Relaxed structures from a DFT study of these cases:
- Mo(CO)6 adsorbed on a full inhibitor layer of octylphosphonic acid (bound by OctPO3H2 + NH2* → PC8H18O3* + NH3; 4.3 per nm²) on amorphous Si3N4 with 4.3 NH2 and 4.3 NH per nm²
- the reaction [C8H18O3P]* + Mo(CO)6 → [C8H18O3P]Mo(CO)5* + CO at a full inhibitor layer of octylphosphonic acid (bound by OctPO3H2 + NH2* → PC8H18O3* + NH3; 4.3 per nm²) on amorphous Si3N4 with 4.3 NH2 and 4.3 NH per nm²
- the reaction Mo(CO)6 → MoC6O6(NH2)* (in which the surface's Si-N bond parts, with what it took from the surface in brackets) at a full inhibitor layer of octylphosphonic acid (bound by OctPO3H2 + NH2* → PC8H18O3* + NH3; 4.3 per nm²) on amorphous Si3N4 with 4.3 NH2 and 4.3 NH per nm²
- the reaction Mo(CO)6 → Mo(CO)5* + CO at a full inhibitor layer of octylphosphonic acid (bound by OctPO3H2 + NH2* → PC8H18O3* + NH3; 4.3 per nm²) on amorphous Si3N4 with 4.3 NH2 and 4.3 NH per nm²
- Mo(CO)6 adsorbed on a full inhibitor layer of octylphosphonic acid (bound by OctPO3H2 + NH2* → PC8H18O3* + NH3; 4.3 per nm²), less one molecule per cell, on amorphous Si3N4 with 4.3 NH2 and 4.3 NH per nm²
- the reaction [C8H18O3P]* + Mo(CO)6 → [C8H18O3P]Mo(CO)5* + CO at a full inhibitor layer of octylphosphonic acid (bound by OctPO3H2 + NH2* → PC8H18O3* + NH3; 4.3 per nm²), less one molecule per cell, on amorphous Si3N4 with 4.3 NH2 and 4.3 NH per nm²
- the reaction Mo(CO)6 → MoC6O6(NH2)* (in which the surface's Si-N bond parts, with what it took from the surface in brackets) at a full inhibitor layer of octylphosphonic acid (bound by OctPO3H2 + NH2* → PC8H18O3* + NH3; 4.3 per nm²), less one molecule per cell, on amorphous Si3N4 with 4.3 NH2 and 4.3 NH per nm²
- the reaction Mo(CO)6 → Mo(CO)5* + CO at a full inhibitor layer of octylphosphonic acid (bound by OctPO3H2 + NH2* → PC8H18O3* + NH3; 4.3 per nm²), less one molecule per cell, on amorphous Si3N4 with 4.3 NH2 and 4.3 NH per nm²

They can include metastable forms and reference structures, such as a clean host or a free molecule. Learned potentials proposed many of the starting structures, and made any amorphous part.

A slab (C46H108MoN41O21P5Si31), relaxed in r2SCAN+rVV10 with the first 39 atoms held:
253
Lattice="10.7284 0 0 0.5929 10.8538 0 0 0 37.5" pbc="T T F"
H 2.188 4.547 6
H 5.754 2.33 6.18
H 10.494 4.261 6.169
H 3.997 7.335 6.398
H 6.981 8.052 6.418
H 3.483 2.948 6.589
H 6.258 10.457 6.727
H 5.228 4.859 6.786
Si 1.007 4.577 6.898
H 1.956 8.568 7.009
H 10.335 1.802 7.178
N 3.734 6.919 7.282
Si 5.192 1.868 7.478
N 3.711 2.662 7.536
N 8.811 6.255 7.483
H 2.967 10.382 7.474
N 5.474 0.144 7.553
H 8.732 0.884 7.606
H 11.187 8.916 7.608
N 0.959 6.191 7.706
Si 7.428 7.49 7.714
N 8.138 0.096 7.828
Si 4.791 5.75 7.882
Si 2.231 7.385 7.867
N 10.335 8.554 8.019
N 1.193 3.546 8.275
Si 10.277 6.88 8.401
N 3.258 10.443 8.433
Si 10.619 2.415 8.501
N 6.178 6.616 8.522
Si 6.697 0.455 8.707
N 6.376 2.136 8.839
Si 2.889 3.427 8.774
Si 9.291 9.658 8.783
Si 8.696 4.95 8.914
N 7.897 8.588 8.904
N 9.094 3.269 8.985
N 3.942 4.813 9.137
N 2.371 7.853 9.543
Si 2.26 0.794 9.618
N 0.54 1.146 9.561
Si 3.486 9.255 9.622
N 9.796 5.965 9.794
Si 7.482 3.039 9.866
N 7.275 4.749 9.89
N 3.078 2.26 9.998
N 4.98 8.645 10.024
Si 6.637 8.919 10.034
Si 6.418 6.203 10.216
N 7.099 10.53 10.332
N 9.632 10.55 10.307
Si 3.941 5.066 10.833
N 3.39 10.535 10.809
Si 10.499 0.315 10.892
Si 1.976 7.029 11.072
N 7.02 7.599 11.104
N 2.294 5.317 11.228
N 5 6.287 11.209
N 7.75 2.529 11.528
Si 10.016 5.756 11.465
Si 8.41 10.348 11.5
Si 3.659 2.454 11.627
Si 4.712 7.928 11.632
N 0.927 9.713 11.601
N 4.658 3.79 11.672
N 0.391 7.061 11.725
N 10.516 4.138 11.856
N 4.747 1.24 12.139
N 3.019 7.966 12.119
Si 4.385 10.702 12.245
N 10.466 1.385 12.276
Si 9.421 2.791 12.32
Si 10.613 8.569 12.321
N 8.963 8.868 12.33
Si 1.451 4.264 12.351
N 8.734 6.067 12.545
Si 7.913 7.535 12.536
Si 6.425 1.737 12.591
N 2.195 2.71 12.563
H 4.778 4.149 12.635
N 5.235 9.26 12.629
Si 2.186 9.375 12.707
N 7.375 0.365 12.873
Si 1.276 1.402 13.22
H 8.438 5.386 13.239
N 2.906 10.824 13.266
H 5.339 9.111 13.633
O 1.524 5.053 13.819
N 0.891 8.689 13.847
H 7.947 10.769 13.778
O 9.119 3.136 13.875
O 7.088 7.624 13.938
O 6.14 2.465 14.041
O 4.085 5.162 14.012
H 1.107 7.801 14.292
H 0.652 9.388 14.624
O 0.835 1.666 14.781
P 2.818 5.127 14.778
O 7.548 4.609 14.927
O 3.846 1.852 14.98
H 2.922 7.434 15.195
P 5.344 1.796 15.28
P 8.723 3.644 15.317
H 3.148 3.071 15.422
H 10.071 5.621 15.378
O 5.854 0.387 15.461
H 7.211 5.348 15.538
P 6.903 7.902 15.488
O 5.692 8.884 15.549
H 8.464 9.735 15.64
H 5.946 9.909 15.56
H 3.008 0.761 15.697
O 2.663 3.924 15.758
C 2.585 6.581 15.794
O 11.235 10.386 15.859
P 0.865 0.663 16.034
H 10.954 4.215 15.968
C 9.989 4.723 16.001
H 1.529 6.717 16.048
H 9.221 8.178 16.008
O 2.34 0.158 16.163
O 8.472 2.503 16.211
O 6.666 6.618 16.199
C 8.317 8.78 16.15
H 5.361 3.87 16.384
C 5.6 2.849 16.701
H 4.466 6.258 16.791
H 6.653 2.812 16.965
C 3.437 6.513 17.064
H 1.063 2.673 17.188
H 3.792 8.63 17.178
C 0.573 1.726 17.438
H 10.227 1.913 17.506
C 9.605 5.072 17.45
H 8.607 5.527 17.478
H 3.664 2.458 17.591
H 10.614 6.976 17.617
C 8.033 9.012 17.644
H 3.068 5.703 17.701
C 3.441 7.826 17.831
H 7.024 9.426 17.752
H 8.391 0.079 17.862
C 4.716 2.439 17.884
H 9.534 4.141 18.022
H 0.884 5.587 18.021
C 10.603 6.003 18.127
H 2.417 8.092 18.125
H 4.943 1.406 18.18
H 8.02 8.042 18.153
H 10.029 9.577 18.249
C 9.003 9.95 18.349
H 2.2 0.862 18.558
C 1.169 1.181 18.734
H 4.846 4.412 18.723
H 5.343 7.46 18.755
H 0.624 0.287 19.054
H 7.079 3.201 19.103
C 4.92 3.376 19.074
C 4.328 7.742 19.064
H 4.801 9.838 19.254
H 1.651 3.137 19.49
C 10.318 6.225 19.609
H 9.293 6.596 19.739
H 3.976 6.93 19.716
C 1.162 2.22 19.848
H 4.101 3.236 19.791
C 6.241 3.191 19.811
H 0.494 8.172 19.753
C 8.616 10.067 19.819
C 4.375 9.033 19.869
H 7.584 10.439 19.887
H 10.858 2.5 20.099
H 10.363 5.261 20.133
H 1.597 6.845 20.061
H 3.35 9.348 20.108
H 8.933 1.118 20.25
H 6.255 2.2 20.286
C 0.575 7.196 20.25
H 8.6 9.062 20.263
H 6.584 5.239 20.367
H 10.551 10.588 20.593
C 8.927 0.1 20.66
H 2.906 1.442 20.822
C 6.463 4.268 20.866
H 6.209 8.634 20.934
C 1.874 1.704 21.087
H 8.551 3.82 21.151
C 5.165 8.886 21.162
H 1.401 0.762 21.395
H 4.994 0.113 21.534
H 5.56 4.36 21.486
C 11.116 7.381 21.749
H 4.767 8.031 21.72
C 7.659 4.001 21.767
H 1.204 9.365 21.859
H 2.447 3.566 22.019
H 10.086 7.699 21.96
C 8.504 0.136 22.122
H 2.383 8.095 22.096
C 5.115 10.12 22.05
H 7.495 0.564 22.197
H 8.184 6.044 22.179
H 4.067 10.404 22.198
C 1.878 2.661 22.27
H 7.486 3.074 22.329
H 0.517 6.415 22.254
C 1.359 8.394 22.344
H 0.852 2.99 22.471
H 9.013 9.96 22.496
H 9.575 1.927 22.63
C 7.946 5.135 22.743
H 10.443 0.449 22.988
C 9.451 0.913 23.024
O 3.782 6.107 23.07
H 9.986 4.546 23.165
H 7.029 5.361 23.302
H 6.815 9.593 23.293
H 3.499 1.746 23.355
C 5.772 9.896 23.402
C 2.449 2.016 23.526
H 1.924 1.068 23.707
C 9.076 4.811 23.71
C 1.215 8.547 23.851
H 5.254 9.098 23.941
H 5.746 10.79 24.03
C 4.182 6.256 24.13
H 10.928 8.852 24.119
H 1.902 9.298 24.249
H 8.816 3.96 24.345
H 9.317 5.657 24.356
H 1.416 7.601 24.363
C 8.969 0.977 24.467
H 8 1.479 24.534
H 2.944 3.785 24.635
C 2.348 2.876 24.777
H 1.312 3.211 24.905
H 9.439 10.827 24.882
H 9.671 1.519 25.104
O 7.672 7.646 25.177
C 6.674 7.175 25.468
O 6.045 3.439 25.61
C 5.614 4.481 25.791
H 3.831 1.765 25.904
C 2.809 2.131 26.022
Mo 4.87 6.379 26.06
H 2.173 1.262 26.207
C 4.155 8.292 26.295
O 3.761 9.353 26.44
C 3.039 5.705 26.701
H 2.777 2.758 26.914
O 2.005 5.388 27.067
C 5.535 6.363 28.004
O 5.898 6.334 29.085

A slab (C46H108MoN41O21P5Si31), relaxed in r2SCAN+rVV10 with the first 39 atoms held:
253
Lattice="10.7284 0 0 0.5929 10.8538 0 0 0 37.5" pbc="T T F"
H 2.188 4.547 6
H 5.754 2.33 6.18
H 10.494 4.261 6.169
H 3.997 7.335 6.398
H 6.981 8.052 6.418
H 3.483 2.948 6.589
H 6.258 10.457 6.727
H 5.228 4.859 6.786
Si 1.007 4.577 6.898
H 1.956 8.568 7.009
H 10.335 1.802 7.178
N 3.734 6.919 7.282
Si 5.192 1.868 7.478
N 3.711 2.662 7.536
N 8.811 6.255 7.483
H 2.967 10.382 7.474
N 5.474 0.144 7.553
H 8.732 0.884 7.606
H 11.187 8.916 7.608
N 0.959 6.191 7.706
Si 7.428 7.49 7.714
N 8.138 0.096 7.828
Si 4.791 5.75 7.882
Si 2.231 7.385 7.867
N 10.335 8.554 8.019
N 1.193 3.546 8.275
Si 10.277 6.88 8.401
N 3.258 10.443 8.433
Si 10.619 2.415 8.501
N 6.178 6.616 8.522
Si 6.697 0.455 8.707
N 6.376 2.136 8.839
Si 2.889 3.427 8.774
Si 9.291 9.658 8.783
Si 8.696 4.95 8.914
N 7.897 8.588 8.904
N 9.094 3.269 8.985
N 3.942 4.813 9.137
N 2.371 7.853 9.543
Si 2.26 0.794 9.619
N 0.539 1.147 9.562
Si 3.486 9.254 9.621
N 9.795 5.965 9.794
Si 7.483 3.039 9.865
N 7.275 4.749 9.89
N 3.076 2.261 10
N 4.98 8.644 10.023
Si 6.637 8.919 10.035
Si 6.418 6.203 10.216
N 7.098 10.53 10.332
N 9.632 10.552 10.307
Si 3.94 5.066 10.832
N 3.391 10.534 10.808
Si 10.499 0.317 10.893
Si 1.975 7.029 11.071
N 7.02 7.599 11.105
N 2.292 5.317 11.226
N 5 6.287 11.209
N 7.751 2.529 11.528
Si 10.015 5.756 11.465
Si 8.409 10.349 11.5
Si 3.656 2.455 11.631
Si 4.71 7.927 11.63
N 0.927 9.713 11.599
N 4.655 3.79 11.674
N 0.39 7.062 11.723
N 10.514 4.138 11.857
N 4.746 1.241 12.14
N 3.018 7.965 12.118
Si 4.384 10.701 12.243
N 10.466 1.384 12.28
Si 9.422 2.791 12.323
Si 10.612 8.569 12.319
N 8.962 8.868 12.33
Si 1.45 4.266 12.35
N 8.732 6.067 12.546
Si 7.912 7.535 12.539
Si 6.425 1.738 12.588
N 2.192 2.712 12.568
H 4.777 4.151 12.636
N 5.235 9.259 12.626
Si 2.185 9.375 12.706
N 7.374 0.366 12.872
Si 1.275 1.401 13.228
H 8.445 5.389 13.246
N 2.905 10.825 13.263
H 5.332 9.107 13.631
O 1.524 5.065 13.813
N 0.89 8.688 13.843
H 7.932 10.763 13.774
O 9.124 3.131 13.88
O 7.094 7.622 13.945
O 6.142 2.47 14.036
O 4.085 5.181 14.004
H 1.108 7.797 14.284
H 0.654 9.383 14.625
O 0.836 1.654 14.796
P 2.818 5.148 14.769
O 7.572 4.609 14.946
O 3.842 1.875 14.981
H 2.938 7.459 15.183
P 5.341 1.804 15.275
P 8.752 3.643 15.327
H 3.149 3.094 15.421
H 10.108 5.613 15.355
O 5.831 0.389 15.452
P 6.89 7.911 15.492
O 5.659 8.874 15.526
H 5.905 9.894 15.546
H 7.237 5.344 15.557
H 8.436 9.754 15.581
H 3.02 0.751 15.674
O 2.666 3.95 15.755
C 2.586 6.61 15.779
O 11.25 10.364 15.87
P 0.886 0.638 16.04
H 0.255 4.215 15.98
C 10.02 4.728 15.994
H 1.53 6.755 16.025
O 2.362 0.128 16.129
H 9.183 8.233 16.084
O 8.512 2.506 16.23
O 6.672 6.631 16.215
C 8.272 8.837 16.152
H 5.407 3.889 16.327
C 5.622 2.873 16.676
H 4.451 6.251 16.783
H 6.675 2.822 16.94
C 3.426 6.52 17.053
H 1.079 2.635 17.228
H 3.851 8.623 17.235
C 9.622 5.11 17.432
H 8.612 5.537 17.444
C 0.63 1.668 17.481
H 10.608 7.03 17.495
H 8.247 0.285 17.62
H 10.285 1.825 17.61
H 3.684 2.503 17.57
C 7.94 9.185 17.614
H 3.04 5.706 17.675
H 6.914 9.566 17.666
C 4.733 2.534 17.875
C 3.459 7.813 17.856
H 9.579 4.196 18.034
H 0.875 5.688 18.042
C 10.586 6.097 18.077
H 2.443 8.106 18.146
H 7.956 8.266 18.21
H 9.897 9.869 18.209
C 8.861 10.228 18.23
H 4.98 1.535 18.258
H 2.328 0.778 18.464
H 4.867 4.574 18.519
C 1.321 1.11 18.729
H 5.327 7.299 18.764
C 4.901 3.58 18.977
H 0.796 0.218 19.088
H 7.05 3.368 19.137
C 4.331 7.628 19.089
H 1.83 3.078 19.415
H 4.937 9.674 19.398
C 10.232 6.433 19.52
H 11.175 8.367 19.498
H 9.199 6.804 19.567
H 6.832 0.103 19.66
H 4.048 3.531 19.661
H 3.93 6.803 19.696
C 8.44 10.536 19.663
C 1.435 2.147 19.843
C 6.178 3.458 19.797
H 8.81 1.598 19.882
C 4.479 8.857 19.972
H 6.55 5.55 20.112
H 10.254 5.517 20.125
H 1.471 7.079 20.106
C 0.444 7.467 20.128
H 0.445 2.391 20.246
H 8.373 9.596 20.229
H 9.811 0.225 20.315
H 3.489 9.22 20.279
C 8.793 0.625 20.391
H 6.143 2.532 20.387
H 3.321 1.379 20.505
C 6.365 4.656 20.721
H 6.31 8.196 20.881
C 2.364 1.677 20.955
H 8.408 4.193 21.202
C 5.324 8.556 21.204
H 5.426 4.851 21.258
H 1.96 0.765 21.414
H 1.01 9.796 21.528
H 2.968 3.651 21.576
C 10.818 7.855 21.554
H 9.792 8.247 21.583
H 5.955 10.57 21.602
C 7.49 4.485 21.73
H 4.87 7.718 21.752
C 8.458 0.814 21.865
H 8.08 6.542 21.878
H 7.49 1.322 21.967
C 2.636 2.713 22.039
H 2.061 8.52 22.103
C 1.031 8.893 22.149
C 5.503 9.734 22.148
H 9.668 2.567 22.171
H 10.819 6.961 22.187
H 8.919 10.683 22.328
H 7.25 3.652 22.403
H 10.483 1.061 22.531
H 4.591 1.933 22.472
H 4.519 10.086 22.479
C 9.525 1.585 22.633
H 1.706 2.952 22.571
C 7.762 5.738 22.551
C 3.692 2.233 23.027
H 6.825 6.082 23.007
H 7.353 9.046 23.047
H 9.74 5.137 23.209
O 2.501 6.163 23.291
C 6.361 9.387 23.356
H 3.334 1.326 23.53
H 4.516 4.139 23.583
C 8.808 5.523 23.636
C 0.668 9.243 23.584
H 10.364 9.592 23.651
H 5.91 8.575 23.934
H 1.311 10.025 23.995
H 6.491 10.242 24.024
C 9.191 1.76 24.107
C 4.086 3.26 24.079
H 8.264 2.325 24.233
H 9.039 6.452 24.163
H 0.75 8.364 24.227
H 8.461 4.8 24.376
C 2.773 6.445 24.364
H 9.055 0.794 24.599
H 5.974 2.33 24.583
H 9.978 2.299 24.639
H 3.183 3.606 24.594
C 5.076 2.697 25.088
O 3.737 9.996 25.38
H 4.64 1.857 25.634
O 6.326 6.209 25.722
C 3.582 8.908 25.69
H 5.392 3.444 25.82
C 5.234 6.484 25.912
Mo 3.273 6.966 26.291
C 1.314 7.42 26.715
C 2.922 5.052 26.951
O 10.956 7.665 26.965
O 2.711 4.001 27.343
C 3.809 7.505 28.198
O 4.109 7.804 29.257

A slab (C46H108MoN41O21P5Si31), relaxed in r2SCAN+rVV10 with the first 39 atoms held:
253
Lattice="10.7284 0 0 0.5929 10.8538 0 0 0 37.5" pbc="T T F"
H 2.188 4.547 6
H 5.754 2.33 6.18
H 10.494 4.261 6.169
H 3.997 7.335 6.398
H 6.981 8.052 6.418
H 3.483 2.948 6.589
H 6.258 10.457 6.727
H 5.228 4.859 6.786
Si 1.007 4.577 6.898
H 1.956 8.568 7.009
H 10.335 1.802 7.178
N 3.734 6.919 7.282
Si 5.192 1.868 7.478
N 3.711 2.662 7.536
N 8.811 6.255 7.483
H 2.967 10.382 7.474
N 5.474 0.144 7.553
H 8.732 0.884 7.606
H 11.187 8.916 7.608
N 0.959 6.191 7.706
Si 7.428 7.49 7.714
N 8.138 0.096 7.828
Si 4.791 5.75 7.882
Si 2.231 7.385 7.867
N 10.335 8.554 8.019
N 1.193 3.546 8.275
Si 10.277 6.88 8.401
N 3.258 10.443 8.433
Si 10.619 2.415 8.501
N 6.178 6.616 8.522
Si 6.697 0.455 8.707
N 6.376 2.136 8.839
Si 2.889 3.427 8.774
Si 9.291 9.658 8.783
Si 8.696 4.95 8.914
N 7.897 8.588 8.904
N 9.094 3.269 8.985
N 3.942 4.813 9.137
N 2.371 7.853 9.543
Si 2.26 0.794 9.618
N 0.54 1.146 9.56
Si 3.486 9.255 9.622
N 9.796 5.965 9.794
Si 7.482 3.039 9.865
N 7.275 4.749 9.89
N 3.078 2.26 9.998
N 4.98 8.645 10.024
Si 6.637 8.92 10.034
Si 6.418 6.203 10.216
N 7.099 10.53 10.332
N 9.633 10.55 10.307
Si 3.941 5.066 10.833
N 3.39 10.535 10.809
Si 10.499 0.315 10.891
Si 1.977 7.029 11.072
N 7.02 7.6 11.105
N 2.294 5.317 11.229
N 5 6.287 11.209
N 7.749 2.528 11.528
Si 10.016 5.756 11.465
Si 8.41 10.348 11.5
Si 3.659 2.454 11.627
Si 4.712 7.928 11.632
N 0.928 9.712 11.601
N 4.658 3.79 11.672
N 0.391 7.061 11.725
N 10.516 4.138 11.856
N 4.747 1.24 12.139
N 3.019 7.965 12.119
Si 4.384 10.702 12.245
N 10.466 1.384 12.275
Si 9.421 2.79 12.319
Si 10.613 8.568 12.321
N 8.964 8.868 12.33
Si 1.451 4.264 12.351
N 8.734 6.067 12.546
Si 7.913 7.535 12.537
Si 6.425 1.737 12.591
N 2.195 2.71 12.562
H 4.777 4.149 12.635
N 5.235 9.26 12.629
Si 2.186 9.374 12.708
N 7.375 0.364 12.873
Si 1.276 1.401 13.219
H 8.439 5.386 13.24
N 2.906 10.824 13.266
H 5.341 9.111 13.633
O 1.524 5.052 13.82
N 0.891 8.689 13.847
H 7.948 10.77 13.779
O 9.118 3.133 13.874
O 7.089 7.625 13.938
O 6.139 2.464 14.041
O 4.085 5.16 14.012
H 1.107 7.801 14.293
H 0.651 9.389 14.623
O 0.835 1.667 14.78
P 2.818 5.124 14.778
O 7.548 4.608 14.924
O 3.846 1.848 14.98
H 2.924 7.431 15.2
P 5.344 1.793 15.28
P 8.722 3.641 15.316
H 3.149 3.066 15.42
H 10.076 5.615 15.376
O 5.855 0.384 15.458
H 7.209 5.344 15.536
P 6.902 7.899 15.49
O 5.692 8.882 15.552
H 8.472 9.726 15.648
H 5.947 9.907 15.561
H 3.005 0.755 15.696
O 2.664 3.92 15.756
C 2.587 6.576 15.798
O 11.229 10.388 15.856
P 0.862 0.662 16.032
H 10.953 4.206 15.969
C 9.989 4.718 15.999
H 9.219 8.163 16.016
H 1.531 6.713 16.052
O 2.336 0.153 16.162
O 8.47 2.5 16.21
O 6.662 6.613 16.197
C 8.318 8.771 16.156
H 5.36 3.865 16.389
C 5.599 2.843 16.702
H 4.468 6.249 16.791
H 6.653 2.805 16.965
C 3.44 6.504 17.066
H 1.069 2.668 17.192
H 3.797 8.62 17.186
C 0.571 1.724 17.437
C 9.604 5.068 17.448
H 10.226 1.918 17.502
H 8.609 5.53 17.474
H 3.664 2.458 17.597
H 10.629 6.963 17.619
C 8.033 9.002 17.649
H 3.071 5.692 17.702
C 3.446 7.815 17.837
H 7.033 9.439 17.755
H 8.434 0.043 17.888
C 4.718 2.429 17.886
H 9.525 4.137 18.019
H 0.886 5.565 18.024
C 10.608 5.989 18.129
H 2.423 8.081 18.133
H 4.938 1.392 18.172
H 7.993 8.029 18.153
H 10.039 9.514 18.266
C 9.021 9.91 18.366
H 2.187 0.839 18.558
C 1.159 1.17 18.733
H 4.86 4.393 18.743
H 5.349 7.444 18.758
H 0.602 0.282 19.05
H 7.093 3.182 19.093
C 4.934 3.353 19.083
C 4.335 7.725 19.069
H 4.812 9.819 19.268
H 1.656 3.121 19.494
C 10.323 6.212 19.61
H 9.303 6.6 19.737
H 3.982 6.911 19.718
H 4.12 3.208 19.805
C 6.261 3.157 19.807
H 0.532 8.144 19.764
C 8.632 10.023 19.835
C 1.162 2.206 19.85
C 4.384 9.012 19.879
H 7.608 10.416 19.903
H 10.862 2.491 20.105
H 10.349 5.246 20.13
H 1.611 6.796 20.068
H 3.359 9.328 20.118
H 8.99 1.05 20.288
H 6.279 2.157 20.263
C 0.594 7.164 20.257
H 8.593 9.014 20.27
H 6.597 5.196 20.401
H 10.575 10.493 20.624
C 8.958 0.028 20.689
H 2.908 1.421 20.815
C 6.487 4.214 20.881
H 6.214 8.602 20.946
C 1.876 1.68 21.084
H 8.582 3.776 21.137
C 5.171 8.86 21.173
H 1.404 0.735 21.385
H 5.015 0.082 21.549
H 5.591 4.287 21.512
H 4.767 8.006 21.73
C 7.694 3.938 21.765
C 0.406 7.344 21.756
H 1.261 9.311 21.889
H 2.426 3.545 22.025
H 10.111 7.682 21.966
C 8.528 0.061 22.149
H 2.415 8.015 22.106
C 5.125 10.094 22.061
H 7.524 0.499 22.22
H 8.209 5.977 22.212
H 4.079 10.386 22.201
C 1.879 2.626 22.275
H 7.534 2.999 22.31
H 0.513 6.372 22.255
C 1.398 8.33 22.361
H 0.85 2.932 22.494
H 9.024 9.884 22.517
H 9.608 1.84 22.676
C 7.98 5.055 22.76
H 10.467 0.354 23.024
C 9.477 0.823 23.061
O 3.815 6.046 23.091
H 10.029 4.488 23.163
H 3.539 1.752 23.336
H 7.063 5.263 23.327
H 6.813 9.559 23.317
C 5.77 9.864 23.418
C 2.481 1.98 23.517
H 1.992 1.01 23.683
C 9.116 4.722 23.717
C 1.26 8.466 23.87
H 5.245 9.066 23.951
H 5.74 10.757 24.047
C 4.226 6.188 24.148
H 10.979 8.785 24.145
H 8.87 3.849 24.327
H 1.962 9.198 24.277
H 9.344 5.553 24.387
H 1.444 7.509 24.368
C 8.988 0.876 24.502
H 8.022 1.383 24.569
H 2.914 3.745 24.66
C 2.354 2.811 24.785
H 1.306 3.104 24.924
H 9.451 10.723 24.907
H 9.69 1.408 25.148
O 7.717 7.593 25.13
C 6.731 7.112 25.442
O 6.122 3.364 25.571
C 5.693 4.404 25.77
H 3.888 1.746 25.889
C 2.848 2.058 26.012
Mo 4.948 6.296 26.067
H 2.256 1.153 26.171
C 4.223 8.202 26.332
O 3.822 9.258 26.495
C 3.139 5.604 26.754
H 2.782 2.659 26.92
O 2.117 5.279 27.145
C 5.657 6.269 27.995
O 6.051 6.229 29.065
